DFT results

crystal & system & functional & net spin within the atom's Voronoi cell [electrons] \\
\hline
4H-SiC & vacant silicon site complexed with vanadium incorporated on the silicon sublattice, 4H polytype, charge -1, spin 1, on the hexagonal site of Si and the quasi-cubic site of Si, about Cs symmetry, nucleus: C with 1 V at 1.77 Å and 2 Si at 1.84 Å, 3.41 Å from the atom with the most spin & r2SCAN on HSE06 geometries & 0.047 \\
m-HfO2 & Sc_Hf–F_O center, charge -1, spin 1/2, on the O site with 3 Hf at a mean 2.08 Å, about C1 symmetry, nucleus: Sc with 6 O at 2.05 to 2.31 Å and 1 F at 2.19 Å, part of the defect, 4.21 Å from the atom with the most spin & PBEsol on HSE06 geometries & 0.002 \\